amorphous gallium zinc oxide with an atomic Ga:Zn ratio of 5:1, Ga atom (bonded to 6 O at 1.92 to 2.01 Å), pristine, quenched model 4 by HSE06 on r2SCAN geometries (remark: such values missed their lab check; a learned potential made the glass) → C_Q(⁷¹Ga) 2.8 MHz